Crystal & Case & Functional & Remark & Result \\
\hline
bismuth-doped SiGe (F-43m) with a dopant concentration of 2.2×10²⁰ atoms/cm³ (0.926% of the germanium replaced) & ordered alloy, periodic array of neutral dopants, at the undoped r2SCAN lattice, no spin-orbit coupling & TASK on r2SCAN geometries & not checked against measurements & electron–dopant scattering potential (rms matrix element × cell volume) for states 0.38 Å⁻¹ apart and 0.00 eV from the band edge 130 eV Å³ \\
Te-substituted 3C-SiC (F-43m) at a doping level of 1.5×10²¹ atoms/cm³ (3.12% of C lattice positions) & periodic array of neutral dopants, at the undoped r2SCAN lattice, no spin-orbit coupling & r2SCAN meta-GGA & not checked against measurements & electron–dopant scattering potential (rms matrix element × cell volume) for states 1.44 Å⁻¹ apart and 0.00 eV from the band edge 180 eV Å³ \\
InGaZnO4 (space group R3m) doped with 3.1×10²¹ cm⁻³ Ge on 25% of the In sites & crystal with Ga and Zn in separate layers, periodic array of neutral dopants, at the undoped r2SCAN lattice, no spin-orbit coupling & HSE06 on r2SCAN geometries & not checked against measurements & electron–dopant scattering potential (rms matrix element × cell volume) for states 1.12 Å⁻¹ apart and 2.69 eV from the band edge 18 eV Å³ \\
Si3Ge:Sb (P-4m2, 12.5% of Ge sites, [Sb] = 1.5×10²¹ cm⁻³) & ordered alloy, periodic array of neutral dopants, at the undoped r2SCAN lattice, no spin-orbit coupling & HSE06 on r2SCAN geometries & not checked against measurements & electron–dopant scattering potential (rms matrix element × cell volume) for states 1.14 Å⁻¹ apart and 0.20 eV from the band edge 61 eV Å³ \\
Ge (Fd-3m) doped with 1.56 at.% substitutional As (6.8×10²⁰ cm⁻³) & periodic array of neutral dopants, at the undoped r2SCAN lattice, no spin-orbit coupling, conduction band edge taken at L & TASK on r2SCAN geometries & not checked against measurements & electron–dopant scattering potential (rms matrix element × cell volume) for states 0.96 Å⁻¹ apart and 0.02 eV from the band edge 100 eV Å³ \\
InGaZnO4 (space group R3m) doped with 1.4×10²¹ cm⁻³ Ta on 11.1% of the Ga sites & crystal with Ga and Zn in separate layers, periodic array of neutral dopants, at the undoped r2SCAN lattice, no spin-orbit coupling & TASK on r2SCAN geometries & not checked against measurements & electron–dopant scattering potential (rms matrix element × cell volume) for states 0.73 Å⁻¹ apart and 1.51 eV from the band edge 63 eV Å³ \\
Ge (Fd-3m) doped with 0.463 at.% substitutional Si (2.0×10²⁰ cm⁻³) & periodic array of neutral dopants, at the undoped r2SCAN lattice, no spin-orbit coupling, conduction band edge taken at L & TASK on r2SCAN geometries & not checked against measurements & electron–dopant scattering potential (rms matrix element × cell volume) for states 1.11 Å⁻¹ apart and 0.03 eV from the band edge 26 eV Å³ \\
InGaZnO4 (R3m) with Ti on 6.25% of the Zn sites (7.7×10²⁰ cm⁻³) & crystal with Ga and Zn in separate layers, periodic array of neutral dopants, at the undoped r2SCAN lattice, no spin-orbit coupling & r2SCAN meta-GGA & not checked against measurements & electron–dopant scattering potential (rms matrix element × cell volume) for states 0.60 Å⁻¹ apart and 1.09 eV from the band edge 16 eV Å³ \\
Te-doped 3C-SiC (F-43m, 4.5×10²⁰ cm⁻³, 0.926% of C sites substituted) & periodic array of neutral dopants, at the undoped r2SCAN lattice, no spin-orbit coupling & r2SCAN meta-GGA & not checked against measurements & electron–dopant scattering potential (rms matrix element × cell volume) for states 1.44 Å⁻¹ apart and 0.00 eV from the band edge 240 eV Å³ \\
SnO2 (space group P42/mnm) with 3.12% of the Sn atoms replaced by Si (8.6×10²⁰ cm⁻³) & periodic array of neutral dopants, at the undoped r2SCAN lattice, no spin-orbit coupling & HSE06 on r2SCAN geometries & not checked against measurements & electron–dopant scattering potential (rms matrix element × cell volume) for states 0.66 Å⁻¹ apart and 1.28 eV from the band edge 27 eV Å³ \\
SnO2 (space group P42/mnm) with 3.12% of the Sn atoms replaced by Hf (8.6×10²⁰ cm⁻³) & periodic array of neutral dopants, at the undoped r2SCAN lattice, no spin-orbit coupling & HSE06 on r2SCAN geometries & not checked against measurements & electron–dopant scattering potential (rms matrix element × cell volume) for states 0.66 Å⁻¹ apart and 1.28 eV from the band edge 66 eV Å³ \\
Te-doped GaAs (F-43m, 6.25% of As sites substituted, 1.4×10²¹ cm⁻³) & periodic array of neutral dopants, at the undoped r2SCAN lattice, no spin-orbit coupling & TASK on r2SCAN geometries & not checked against measurements & electron–dopant scattering potential (rms matrix element × cell volume) for states 1.11 Å⁻¹ apart and 0.41 eV from the band edge 12 eV Å³ \\